DFT results

[r²SCAN + Boltzmann transport with a constant mean free path] Sn2Ta (Fddd, No. 70), r2SCAN-relaxed structure, a < b < c (remark: this method missed its lab check; the bands' parts of the mean Hall coefficient nearly cancel, so unequal scattering could change even its sign): effective carrier density derived from the magnitude of the averaged Hall coefficient at 295 K = 7.06 ×10²² cm⁻³, Hall mobility at 295 K divided by the mean free path in nm = 0.477 cm² V⁻¹ s⁻¹
[HSE06 on r²SCAN+rVV10 geometries] La,Ta co-doped antipolar orthorhombic Pbca ZrO2 with 6.25% La and 6.25% Ta on the cation sites, σ = 0, single SQS configuration, Zr28La2Ta2O64 (remark: not checked against measurements): offset of the highest occupied level from that of the polar Pca2_1 phase, aligned at the anions = -0.05 eV, CBM position referenced to the CBM of the polar Pca21 phase, using anion alignment = -0.15 eV